Computed values

- RhSbSe (P213): r2SCAN+rVV10 calculated density 8.46 g/cm3, E$_{hull}$ (compound itself excluded from the hull) -133 meV/atom, cohesive energy E$_c$ 4.42 eV/atom; vs observed: density 8.56 g/cm³ (pyrite type, 298 K, ordered, X-ray density)